{"formula": "layer of N adatoms on the Si-terminated C49-TiSi2(021) surface (a < c < b setting)", "case": "1.36 nm² cell", "xc": "r2SCAN+rVV10//rev-vdW-DF2", "remark": "not checked against measurements; the surface itself rearranges; at best metastable in rev-vdW-DF2; may be far too high, as forms that rebuild the surface were set aside", "ΔEf per adsorbate at 16.2 nm^-2 vs. N2(g), mean [eV]": -1.06}
{"formula": "MeCp-covered Rh(211)", "case": "1.07 nm² cell", "xc": "optB88-vdW//rev-vdW-DF2", "remark": "not checked against measurements; a forced packing, past saturation", "E_form per adsorbate (mean, 3.7 nm⁻², reference states CH4(g), H2(g)) [eV]": 5.09, "E_form per adsorbate (mean, 4.7 nm⁻², reference states CH4(g), H2(g)) [eV]": 5.62, "E_form per adsorbate (mean, 5.6 nm⁻², reference states CH4(g), H2(g)) [eV]": 6.01}